layered double perovskite Cs₄CdBi₂Cl₁₂ | DFT (PBEsol) | formation energy from the elements -1.55 eV per atom
hexagonal ZrCu₂Pb in P6₃/mmc, No. 194 | MACE-MPA-0 (machine-learned potential) | bulk elastic modulus 105 GPa
tetragonal NbMoAl₆ in P4/mmm, No. 123, uniaxially strained by -3% along [001] | optB88-vdW | cell volume per atom 15.3 A^3/atom
monoclinic Sr₄AsBr₅ in C2/m, No. 12 | r2SCAN meta-GGA | reciprocal of the direction-averaged inverse hole effective mass 0.840 m₀ | Voigt–Reuss–Hill shear modulus 10.79 GPa | Hill Young's modulus EH 26.97 GPa | polycrystalline Poisson's ratio ν (Hill average) 0.249 | polycrystalline P-wave velocity 2.940 km s⁻¹